Simulation summary

Within HSE06 ΔSCF on r2SCAN+rVV10 geometries, an N atom (in a molecule with no bond to the surface; bonded to H, C and Si; accepting an H bond from O, donating an H bond to O; one of 2 alike) of intact adsorbed SiH2(NHtBu)2 on α-cristobalite SiO2(101) with 4.9 single silanols per nm² (coverage 0.61 per nm²) (remark: not checked against measurements) is found to have a core-level N 1s binding-energy shift (relative to N bonded to H, C and Si in gaseous SiH2(NHtBu)2) of 0.64 eV. An N atom (in F5H5HfN3W; bonded to 3 H and Hf; donating an H bond to F, donating an H bond to N) of the adsorbed product of the step Hf-N-H* + WF6 → Hf-N-WF5* + HF (earlier: HfCl4 binds at N-H and loses Cl as HCl, then NH3 replaces the grafted group's Cl with NH2, releasing HCl (three times)) on β-Si3N4(0001) surface with 6.0 NH2 and 6.0 NH groups per nm² (coverage 0.67 × 10¹⁴ cm⁻²) was studied in HSE06 ΔSCF on r2SCAN+rVV10 geometries (remark: not checked against measurements; the product may have lower forms), where its N 1s binding energy shift relative to N bonded to 3 H in gas-phase NH3 equals -1.52 eV. Within PBEsol ΔSCF on r2SCAN+rVV10 geometries, an N atom (bonded to 2 C and Ti, and to Al of the surface; one of 2 alike) of intact adsorbed Ti(NMe2)4 on clean NiAl(110) (coverage 1.08 × 10¹⁴ cm⁻²) (remark: not checked against measurements) is found to have a ΔBE(N 1s) relative to N bound to 2 C and Ti in TDMAT vapor, with the surface's pre-adsorption work function φ added of 0.22 eV. The complex formed by boron at the gallium position and a fluorine interstitial defect in wurtzite GaN (P63mc) (charge -1, atom: N with 1 B at 1.63 Å and 3 Ga at 1.93 to 2.01 Å, 1.6 Å from the defect) was studied in PBEsol ΔSCF on r2SCAN geometries (remark: such values missed their lab check), where its N 1s binding energy shift with respect to the pristine bulk equals -0.15 eV. Within r2SCAN ΔSCF on HSE06 geometries, an N atom (bonded to 1 Si at 1.84 Å and 3 Ga at 1.97 to 2.06 Å; 2.4 Å from the defect's centre; 0.3 Å into the GaN from the interface at the N face (000-1) of GaN) at interstitial H (charge -1; 2.0 Å into the GaN from the interface at the N face (000-1) of GaN) in a stack of polar-oriented GaN with SiO2 overlayers (remark: atoms' shifts narrowly missed their lab check; one small model of the interface) is found to have a N 1s binding energy minus its average over interior sites of the GaN without the defect of -0.50 eV. An N atom (in C10H24MoN3; bonded to C and Mo; accepting an H bond from O; one of 2 alike) of the adsorbed product of the step O-H* + Mo(NtBu)2(NMe2)2 → O-Mo(NtBu)2(NMe2)* + HNMe2 on surface-hydroxylated (0001) α-Al2O3 (areal density of bridging OH = 15.3 nm⁻²) (coverage 0.73 × 10¹⁴ cm⁻²) was studied in HSE06 ΔSCF on r2SCAN+rVV10 geometries (remark: not checked against measurements; the product may have lower forms), where its core-level N 1s binding-energy shift (relative to N bonded to C and Mo in gaseous Mo(NtBu)2(NMe2)2) equals -0.51 eV. An N atom (bonded to 1 C at 1.32 Å, 2 Ti at 2.05 to 2.10 Å and 1 Hf at 2.28 Å; bonded to the added C; 1.2 Å outside the electrode's outer plane) at interstitial C (in the electrode's outer plane) in a stack of amorphous HfO2 film with TiN(001) top and bottom electrodes and 5.2 × 10¹⁴ cm⁻² of extra oxygen was studied in LAK ΔSCF on r2SCAN geometries (remark: atoms' shifts narrowly missed their lab check; one small model of the interface; the stack has a lower, rebuilt form; includes a wider rearrangement of the stack; atoms move off their sites), where its N 1s core-level shift (CLS) referenced to the same atom in the defect-free cell equals 0.49 eV. Within PBEsol ΔSCF on r2SCAN geometries, the complex formed by fluorine at the oxygen position and a nitrogen interstitial defect in m-HfO2 (charge 0, on the O site with 3 Hf at 2.04 to 2.14 Å, atom: N with 1 O at 1.51 Å and 3 Hf at 2.10 to 2.15 Å, part of the defect) (remark: such values missed their lab check) is found to have a N 1s XPS chemical shift vs. N on the O site (q = -1) of 2.21 eV. An N atom (in C3H8N; bonded to 2 C, and to Ge of the surface) of the adsorbed product of the step Hf(NEtMe)4 → Hf(NEtMe)3* + NEtMe* on Ge(100)-p(2×2) (clean, buckled dimers) (coverage 0.78 × 10¹⁴ cm⁻²) was studied in PBEsol ΔSCF on r2SCAN+rVV10 geometries (remark: not checked against measurements; the product may have lower forms), where its N 1s core-level shift relative to N bonded to 2 C and one Hf in gas-phase Hf(NEtMe)4 equals -0.39 eV. Within HSE06 ΔSCF, an N atom (bonded to 3 Si at 1.72 to 1.91 Å; 1.9 Å from the defect's centre; 5.0 Å into the amorphous Si3N4 from the interface) at a Si dangling bond (backed by three N) (charge -1; 6.9 Å into the amorphous Si3N4 from the interface) in a stack of SiO2-covered Si3N4 (remark: atoms' shifts narrowly missed their lab check; one small model of the interface) is found to have a N 1s core-level shift (CLS) referenced to the same atom in the defect-free cell of -1.46 eV. An N atom (bonded to N) of intact adsorbed N2 on clean (010)-oriented NiSi surface (Pnma convention, b shorter than a and c) (coverage 0.89 × 10¹⁴ cm⁻²) was studied in RPBE ΔSCF on r2SCAN+rVV10 geometries (remark: not checked against measurements; the thin slab distorts; the surface is metastable, as it has a lower form), where its N 1s XPS chemical shift referenced to N bonded to N in gas-phase N2, with the work function of the surface without adsorbate added equals -5.74 eV. An N atom (in H3N2; bonded to H and N, and to 2 Mo of the surface) of the adsorbed product of the step N2H4 → NHNH2* + H* (N2H4 dissociates at a bond to H) on pristine Mo(110) (coverage 0.89 × 10¹⁴ cm⁻²) was studied in r2SCAN ΔSCF on r2SCAN+rVV10 geometries (remark: not checked against measurements; the product may have lower forms), where its N 1s core-level shift relative to N bonded to 2 H and one N in gas-phase N2H4 after adding the work function of the adsorbate-free surface equals -2.08 eV, its nitrogen 1s binding energy shift excluding final-state relaxation (measured from N with 2 H and one N as bonded neighbours in N2H4 vapour, aligned to the vacuum level by adding the adsorbate-free work function) equals 1.97 eV and its N 1s final-state shift vs. N bonded to 2 H and one N in gas-phase N2H4 after addition of the adsorbate-free substrate's work function equals -4.05 eV. Within PBEsol ΔSCF on r2SCAN+rVV10 geometries, an N atom (bonded to 2 H and C, and to Ru of the surface) of intact adsorbed MeNH2 on pristine Ru(0001) (coverage 0.99 × 10¹⁴ cm⁻²) (remark: not checked against measurements) is found to have a core-level N 1s binding-energy shift (relative to N bonded to 2 H and C in gaseous MeNH2, after adding the adsorbate-free surface's work function) of -0.16 eV. Within r2SCAN ΔSCF on r2SCAN+rVV10 geometries, an N atom (bonded to 2 C and Zr; one of 2 alike) of intact adsorbed Zr(NMe2)4 on bare Si(100), with buckled dimers (p(2×2)) (coverage 0.85 per nm²) (remark: not checked against measurements) is found to have a N 1s core-level shift relative to N bonded to 2 C and Zr in gas-phase Zr(NMe2)4 of 0.19 eV, a N 1s core-level shift in the initial-state approximation, referenced to N with 2 C and one Zr as bonded neighbors in gaseous Zr[N(CH3)2]4 of 1.78 eV and a final-state (screening) part of the N 1s shift (relative to N bonded to 2 C and Zr in gaseous Zr(NMe2)4) of -1.59 eV. Within PBEsol ΔSCF on HSE06 geometries, an N atom (bonded to 1 Al at 1.83 Å and 3 Ga at 1.94 to 1.96 Å; 1.1 Å into the Al0.25Ga0.75N from the interface at the N face (000-1) of Al0.25Ga0.75N) in a stack of (0001) Al0.25Ga0.75N capped with Al2O3 (remark: atoms' shifts narrowly missed their lab check; one small model of the interface; the glass has partly ordered) is found to have a ΔBE(N 1s) vs. the Al0.25Ga0.75N interior mean of 0.00 eV, an initial-state (IS) term of the N 1s core-level shift (CLS) with the mean line inside the Al0.25Ga0.75N set to zero of -0.17 eV and a final-state contribution to the N 1s core-level shift relative to the mean line inside the Al0.25Ga0.75N of 0.17 eV. Within HSE06 ΔSCF on r2SCAN geometries, the complex formed by carbon at the nitrogen position and a nitrogen vacancy defect in wurtzite AlN (charge +2, atom: N with 5 Al at 1.93 to 2.20 Å, 4.8 Å from the defect) (remark: such values missed their lab check) is found to have a N 1s binding energy shift with respect to the pristine bulk of 1.41 eV. N on O's site next to a vacancy of O in HfZrO4 (Pc) (polar orthorhombic phase, Hf and Zr in alternate (001) planes, charge +3, on the O site with 2 Hf at 2.04 to 2.14 Å and 1 Zr at 2.17 Å and the O site with 2 Zr at 2.03 to 2.16 Å and 1 Hf at 2.13 Å, atom: N with 1 O at 1.51 Å, 2 Hf at 2.17 to 2.34 Å and 1 Zr at 2.19 Å, part of the defect) was studied in PBEsol ΔSCF on r2SCAN geometries (remark: such values missed their lab check), where its N 1s XPS chemical shift vs. N on the O site (q = -1) equals 3.27 eV. An N atom (bonded to 3 Si at 1.70 to 1.72 Å; 2.6 Å from the defect's centre; 2.1 Å into the amorphous Si3N4 from the interface) at interstitial H (charge -1; 1.1 Å into the amorphous Si3N4 from the interface) in a stack of Si(001) with an overlayer of Si3N4 was studied in PBEsol ΔSCF on HSE06 geometries (remark: atoms' shifts narrowly missed their lab check; one small model of the interface), where its N 1s core-level shift with respect to the mean binding energy in the interior of a-Si3N4 without the defect equals -0.90 eV, its N 1s core-level shift in the initial-state approximation, relative to the average for atoms inside the amorphous Si3N4 in the absence of the defect equals -0.94 eV and its total minus initial-state N 1s BE shift, both measured from the mean line inside the amorphous Si3N4 with the defect absent equals 0.04 eV. A hydrogen interstitial defect in h-BN (at the measured lattice, charge +1, atom: N with 1 H at 1.04 Å and 3 B at 1.53 Å, 1.0 Å from the defect) was studied in HSE06 ΔSCF on r2SCAN geometries (remark: such values missed their lab check), where its N 1s binding energy shift with respect to the pristine bulk equals 3.56 eV. The complex formed by germanium at the zirconium position and nitrogen at the oxygen position in baddeleyite (O2Zr) (charge -1, on the O site with 4 Zr at 2.15 to 2.27 Å, atom: N with 1 Ge at 1.87 Å and 3 Zr at 2.23 to 2.42 Å, part of the defect) was studied in r2SCAN ΔSCF (remark: such values missed their lab check), where its N 1s XPS chemical shift vs. N on the O site (q = -1) equals 0.72 eV, its N 1s BE shift due to initial-state effects, relative to the N-on-O defect at q = -1 equals 0.79 eV and its final-state component of the N 1s CLS (vs. N_O with q = -1) equals -0.07 eV. An N atom (bonded to 4 Ga at 1.92 to 1.96 Å; 1.6 Å into the GaN from the interface at the Ga face (0001) of GaN) in a stack of (0001) GaN capped with HfO2 was studied in PBEsol ΔSCF on HSE06 geometries (remark: atoms' shifts narrowly missed their lab check; one small model of the interface), where its ΔBE(N 1s) vs. the GaN interior mean equals 0.09 eV, its initial-state (IS) term of the N 1s core-level shift (CLS) with the mean line inside the GaN set to zero equals 0.06 eV and its final-state contribution to the N 1s core-level shift relative to the mean line inside the GaN equals 0.03 eV. Within r2SCAN ΔSCF on r2SCAN+rVV10 geometries, an N atom (bonded to 2 C and Ta; N-C 1.45 to 1.46 Å, N-Ta 2.04 Å; one of 2 alike) of intact adsorbed Ta(NMe2)5 on (2×2)-O_fcc/Ir(111) at θ_O = 0.25 (coverage 0.98 × 10¹⁴ cm⁻²) (remark: not checked against measurements; at best metastable, as a reacted form is lower; the hole is probably overscreened in this small cell) is found to have a core-level N 1s binding-energy shift (relative to N bonded to 2 C and Ta in gaseous Ta(NMe2)5, 1.45, 1.45 and 2.04 Å from its heavy neighbours, after adding the adsorbate-free surface's work function) of 0.57 eV and a final-state (screening) part of the N 1s shift (relative to N bonded to 2 C and Ta in gaseous Ta(NMe2)5, 1.45, 1.45 and 2.04 Å from its heavy neighbours, after adding the adsorbate-free surface's work function) of -1.53 eV. An N atom (bonded to 3 Si, and to Mg of the surface) of intact adsorbed trisilylamine on clean MgO(100) (coverage 0.71 × 10¹⁴ cm⁻²) was studied in r2SCAN ΔSCF on r2SCAN+rVV10 geometries (remark: not checked against measurements; at best metastable, as a reacted form is lower), where its N 1s binding energy shift relative to N bonded to 3 Si in gas-phase SiH3(NSi2H6) equals -1.54 eV, its initial-state contribution to the N 1s core-level shift relative to N bonded to 3 Si in gas-phase SiH3(NSi2H6) equals -0.31 eV and its final-state component ΔE_final of the N 1s shift from N bonded to 3 Si in SiH3(NSi2H6) gas equals -1.23 eV. An N atom (bonded to 3 F, and to Ti of the surface) of intact adsorbed NF3 on clean TiN(100) (coverage 0.86 × 10¹⁴ cm⁻²) was studied in PBEsol ΔSCF on r2SCAN+rVV10 geometries (remark: not checked against measurements; at best metastable, as a reacted form is lower), where its ΔBE(N 1s) vs. N bonded to 3 F in gas-phase NF3, after adding the work function Φ of the adsorbate-free surface equals -6.31 eV.